crystal; space group; case; functional; result
HfGaSe; P4/nmm; -; MACE-MPA-0 (machine-learned potential); lowest zone-center optical phonon frequency (negative if imaginary) 73.13 cm^-1
In2P3N5; I-4m2; at 2 GPa; DFT (PBEsol); lowest zone-center optical phonon frequency (negative if imaginary) -397.7 cm^-1
H₆InNaRu; P312; -; DFT (PBEsol); "lowest zone-center optical phonon frequency (negative if imaginary) 100.9 cm^-1; average high-frequency dielectric constant 4.819; n_∞ (orientational average) 2.195; double refraction (n_e − n_o) -0.622"
CuTaZn₂; P4/mmm; -; DFT (PBEsol); "lowest zone-center optical phonon frequency (negative if imaginary) 112.8 cm^-1; phonon-induced electrical resistivity parallel to the basal plane at room temperature 7.563 μΩ-cm; phonon-limited resistivity along the c axis at room temperature 15.66 μΩ-cm; electron-phonon coupling strength λ 0.289; mean free path of electrons at room temperature 11.97 nm"
Ga3AlP2Sb2; R3m; +2.4% uniaxial strain along [11-20], other dimensions held; PET-OMAD-S (machine-learned potential); lowest zone-center optical phonon frequency (negative if imaginary) 39.13 cm^-1
As₃Ga₂In₂Sb; P3m1; -; SG4; lowest zone-center optical phonon frequency (negative if imaginary) 27.39 cm^-1
Br₄I₂InNaSr₂; P1; under 1 GPa; DFT (PBEsol); "lowest zone-center optical phonon frequency (negative if imaginary) 28.67 cm^-1; average high-frequency dielectric constant 3.734; n_∞ (orientational average) 1.932"
FeNi₄; Immm; -1.5% biaxial strain parallel to (100); PET-OMat-S (machine-learned potential); lowest zone-center optical phonon frequency (negative if imaginary) 124.5 cm^-1
L12 Ni₃Sn; Pm3̄m; -0.8% [001] uniaxial strain; r2SCAN meta-GGA; lowest zone-center optical phonon frequency (negative if imaginary) 146.9 cm^-1
Hf₃PtSe₈; P3̄m1; -; r2SCAN+D3(BJ); lowest zone-center optical phonon frequency (negative if imaginary) 15.25 cm^-1
CoMo; P4/mmm; +1% biaxial strain parallel to (001); r2SCAN meta-GGA; lowest zone-center optical phonon frequency (negative if imaginary) 174.8 cm^-1
InGaSb2; R3m; -; PET-MAD-S 1.6 (machine-learned potential); lowest zone-center optical phonon frequency (negative if imaginary) 32.23 cm^-1